Simulation summary

## Ba2VS3F2 in #62
r2SCAN results
rms atomic displacement of barium per Cartesian direction at 298 K: 0.098 Å
rms atomic displacement of vanadium per Cartesian direction at 298 K: 0.101 Å
rms atomic displacement of sulfur per Cartesian direction at 298 K: 0.117 Å
rms atomic displacement of fluorine per Cartesian direction at 298 K: 0.115 Å

## Sr3In2As4 in C2/c, at 300 K
r2SCAN+rVV10 results
frequency at 50% cumulative lattice thermal conductivity: 33 cm^-1
frequency at 90% cumulative lattice thermal conductivity: 117 cm^-1

## Al(SO4)F in #15, at 600 K
r2SCAN results
lattice thermal conductivity: 3.6 W/mK
phonon thermal conductivity of the isotopically pure crystal: 3.6 W/mK
κ_L at 100 nm grain size: 3.4 W/mK
phononic thermal diffusivity: 1.1 mm²/s
heat capacity at constant volume (C_v): 3.21 MJ/(m³ K)
mode-heat-capacity-weighted average anharmonic linewidth as a percentage of frequency: 3.5

## K2Cd(CO3)2 in #166
r2SCAN results
vibrational contribution to the free energy at 50 K: 88 meV atom⁻¹
vibrational contribution to the free energy at 100 K: 86 meV atom⁻¹
vibrational contribution to the free energy at 200 K: 73 meV atom⁻¹
vibrational contribution to the free energy at 298 K: 53 meV atom⁻¹
vibrational contribution to the free energy at 600 K: -40 meV atom⁻¹
vibrational contribution to the free energy at 1000 K: -215 meV atom⁻¹